{"formula": "In2GeF4", "sg": "I4/mmm", "xc": "evGW0@r2SCAN", "computed smallest direct gap [eV]": 3.111, "50th-percentile optical transition energy [eV]": 5.234}
{"formula": "cuprite Cu2O", "xc": "DFT-HSE06", "computed smallest direct gap [eV]": 1.960, "hole effective mass mh* harmonically averaged over directions [m0]": 0.529, "measured": "band gap 2.1 eV (direct), hole mass 0.56 m_e"}